Ac2SeSBr2 [P-4m2, no. 115], (001) in-plane biaxial strain of +1.5%, no out-of-plane cell relaxation | PET-OMat-S (machine-learned potential) | E_strain: 5.032 meV atom⁻¹ | average in-plane normal stress (+ tensile, − compressive): 1.549 GPa
Ba5In [P4/mmm, no. 123] | DFT-PBEsol | DOS within ~0.2 eV of E_F: 1.498 states/eV per atom | Hill shear modulus: 6.91 GPa | polycrystalline Young's modulus (Hill): 16.96 GPa | elastic stiffness constant C11: 24.24 GPa | elastic stiffness constant C12: 2.91 GPa | elastic stiffness constant C13: 7.46 GPa